DFT results

Zn0.67Mg0.33O in the flat-layer P6_3/mmc-type hexagonal structure (planarity imposed), cation sites 12.5% occupied by La and 6.25% vacant for charge neutrality, no applied stress, one SQS realization with cell contents Zn23Mg16La6O48 by DFT-LDA (remark: not checked against measurements) => relative energy with respect to the wurtzite phase 80.6 meV per formula unit